Calculated properties

Formula  System  Theory  Result
third transition state in the aqueous oxidation of the Si-Sb bond of SiH2(OH)-SbH2 (a cluster model of antimony-doped silicon) by H2O2  3 further explicit waters, etchant at 1 mol/L, multistep oxidation; at this point: Sb-O forms, O-O breaks and H transfer  B3LYP-D4/C-PCM  distance between the central Si and the leaving Sb 5.225 angstrom; imag. freq. (abs. value) 466 cm^-1
the first intermediate in the aqueous oxidation of the Si-Sb bond of SiH2(OH)-SbH2 (a cluster model of antimony-doped silicon) by peracetic acid  3 further explicit waters, etchant at 1 mol/L, multistep oxidation; at this point: with the bond whole after the oxidant has split  B3LYP-D4/C-PCM  distance between the central Si and the leaving Sb 2.631 angstrom
SiH2(OH)-SbH2 in water  bond at the dash intact, prior to any attack  B3LYP-D4/C-PCM  distance between the central Si and the leaving Sb 2.596 angstrom